Q: What does HSE06 on r²SCAN+rVV10 geometries give for gadolinium-doped ZrO$_2$ in the polar Pca2_1 phase, Gd on 12.5% of cation sites with compensating V_O on 3.12% of O sites ((001) film at +2% biaxial strain, one quasi-random Zr28Gd4O62 cell, uniform polarization reversal through the tetragonal structure) (remark: not checked against measurements; a more distorted form of the stress-free polar phase is lower; the tetragonal structure is distorted; the reversed state isn't stable)?
A: The barrier height to the tetragonal (t) phase is 5.5 meV per formula unit.

Task: estimate the r²SCAN+rVV10 result for Hf$_{0.5}$Zr$_{0.5}$O$_2$ (polar orthorhombic, No. 29) doped with Si and Ce on 6.25% and 6.25% of the cation sites respectively (stress-free, one quasi-random Hf14Zr14Si2Ce2O64 cell, uniform polarization reversal through the tetragonal structure) (remark: not checked against measurements; the tetragonal structure is distorted; the reversed state isn't stable).
Answer: barrier height to the tetragonal (t) phase 9.2 meV per formula unit

Q: What does r²SCAN+rVV10 give for barium-doped ZrO$_2$ in the polar Pca2_1 phase, Ba on 6.25% of cation sites with compensating V_O on 3.12% of O sites ((111) film at 0% biaxial strain, one quasi-random Zr30Ba2O62 cell, uniform polarization reversal through the tetragonal structure) (remark: not checked against measurements; the tetragonal structure is distorted; the reversed state isn't stable)?
A: The barrier height to the tetragonal (t) phase is 35.9 meV per formula unit.

Task: estimate the HSE06 on r²SCAN+rVV10 geometries result for lanthanum-doped ZrO$_2$ in the polar Pca2_1 phase, La on 6.25% of cation sites with compensating V_O on 1.56% of O sites ((001) film at -3% biaxial strain, one quasi-random Zr30La2O63 cell, uniform polarization reversal through the tetragonal structure) (remark: not checked against measurements; the tetragonal structure is distorted; the reversed state isn't stable).
Answer: barrier height to the tetragonal (t) phase 39.3 meV per formula unit

Q: What does r²SCAN+rVV10 give for Hf$_{0.5}$Zr$_{0.5}$O$_2$ (polar orthorhombic, No. 29) doped with Y and P on 6.25% and 6.25% of the cation sites respectively (stress-free, one quasi-random Hf14Zr14Y2P2O64 cell, uniform polarization reversal through the tetragonal structure) (remark: not checked against measurements; the band's highest image may be no saddle; the tetragonal structure is distorted; the reversed state isn't stable)?
A: The barrier height to the tetragonal (t) phase is 38.6 meV per formula unit.